At the PET-OMat-S (machine-learned potential) level, trigonal CeOTe in P3m1 (-0.8% biaxial strain in the (11-20) plane) shows a volume of 25.1 Å³ per atom.

At the PBEsol level, tetragonal Cs₂AgBiBr₆ in P4/mmm shows a formation energy of -1.21 eV per atom.

At the LDA level, tetragonal NaMnAs in P4/nmm (remark: doubtful: the gap is so narrow that the bands may be inverted) shows a mean electron effective mass of 1.53 electron masses.

According to HSEsol, hexagonal WZrS₂Te₂ in P6̄m2 has a computed band gap of 0.00 eV.

At the PBE level, tetragonal Cu₃Ag₃Sn₂ in P4mm shows a lattice constant a of 3.338 Å, a lattice constant c of 12.48 Å, a density of 8.974 g/cm³, a mean distance to the nearest neighbour of 2.778 Å, a shortest distance from Cu to its first shell of neighbours of 2.724 Å and a longest distance from Cu to its first shell of neighbours of 3.338 Å.

According to PBE, AlH3 in R-3c (at 1.5 GPa) has a lowest optical phonon at the zone centre (negative if imaginary) of 303.2 cm⁻¹.

According to AM05, K2MgH4 in I4/mmm (+3.6% biaxial strain in the (001) plane) has a computed smallest direct gap of 3.774 eV.

At the GFN1-xTB (tight binding) level, InAlP2 in P3m1 shows a bulk modulus of 69 GPa.

At the LDA level, tetragonal PtCuAl₂ in P4/mmm shows a volume of 13.4 Å³ per atom.

At the r2SCAN level, rhombohedral ordered Zn₀.₅Cd₀.₅SnO₃ in R3 shows a computed band gap of 1.89 eV.

At the LAK level, monoclinic H₂MnO₂ in C2/m (+1% uniaxial strain along [100]) shows a largest spin moment on one atom of 4.557 μB. In the lab, unstrained H2MnO2 (trigonal, P-3m1) shows an ordered moment of 4.9 μB (for Mn, 4.2 K).

According to GFN1-xTB (tight binding), orthorhombic CSi₃ in Pmn2₁ has a lowest optical phonon at the zone centre (negative if imaginary) of 122.5 cm⁻¹.

According to RPBE, cubic Fe₃RhN in Pm3̄m has a volume of 11.8 Å³ per atom.

According to PBE, orthorhombic Li₃NbS₂Te₂ in Cmm2 has a computed band gap of 1.13 eV.

At the SevenNet-l3i5 (machine-learned potential) level, tetragonal CsO₂ in I4/mmm (-1% biaxial strain in the (001) plane) shows an energy relative to the unstrained cell of 0.714 meV/atom and a mean in-plane stress, positive in tension of -0.479 GPa.

At the PBE level, tetragonal IrCo₂Ga₃ in P4/mmm (at 6 GPa) shows a net magnetic moment of 0.09 μB per atom.

According to PBEsol, TiCoSi in Pnma (remark: doubtful: the average over energy may be far from the value at the Fermi level itself, and can even change the other way) has a density of states within about 0.4 eV of the Fermi level of 0.768 states/eV per atom.

According to RPBE, Ti3PdSi4 in Pm has a formation energy of -0.56 eV per atom.

According to PBEsol, MgSnCSe in R3m has a shear modulus (Hill average) of 15.79 GPa, a Young's modulus (Hill average) of 42.86 GPa, an elastic constant C11 of 91.77 GPa, an elastic constant C12 of 45.19 GPa, an elastic constant C13 of 23.02 GPa and an elastic constant C33 of 87.29 GPa.

At the PBE level, Au2Bi in Fd-3m shows a formation energy of -0.06 eV per atom.

At the B3LYP level, orthorhombic ordered Sn₀.₅Ge₀.₂₅Si₀.₂₅O₂ in Cmm2 shows a computed smallest direct gap of 3.622 eV.

At the revTPSS level, trigonal CuCd₅O₆ in P31m shows a largest spin moment on one atom of 0.611 μB.

At the PBEsol level, orthorhombic Cs₂TiCl₄Br₂ in Imm2 shows a computed band gap of 1.59 eV.

At the PBEsol level, trigonal In₂GaSb₂As in P3m1 shows a volume of 30.5 Å³ per atom.